PBEsol run on AgCdSbS4 in I-4 (remark: doubtful) finished: harmonic mean of the directional hole effective masses = 0.427 m0
r2SCAN+rVV10 run on monoclinic benzene (C6H6) in P21/c, at a pressure of 3 GPa (remark: doubtful) finished: harmonic mean of the directional hole effective masses = 1.963 m0
r2SCAN+D3(BJ) run on F4Si in C2/c (remark: doubtful) finished: harmonic mean of the directional hole effective masses = 6.819 m0
r2SCAN run on monoclinic FeNbO4 in P2/c, ε_biax = +2% in the (001) plane, all other strains zero (remark: doubtful) finished: harmonic mean of the directional hole effective masses = 1.940 m0
PBEsol run on CaNbO6V in Cm, +1.5% shear deformation between [010] and [100] (remark: doubtful) finished: harmonic mean of the directional hole effective masses = 3.571 m0
PBEsol run on LiLuS2 in R-3m, (0001) in-plane biaxial strain of -4.5% finished: harmonic mean of the directional hole effective masses = 0.484 m0, strain-induced change in total energy = 37.87 meV/atom, direction-averaged in-plane stress σip (positive for tension) = -7.695 GPa
PBEsol run on KAlSiO4 in I-4, -1.5% biaxial strain in the (001) plane finished: harmonic mean of the directional hole effective masses = 2.629 m0, median energy of optical excitations = 12.42 eV, strain-induced change in total energy = 2.342 meV/atom, direction-averaged in-plane stress σip (positive for tension) = -1.476 GPa
PBEsol run on AgMgScSe3 in Cm (remark: doubtful) finished: harmonic mean of the directional hole effective masses = 1.329 m0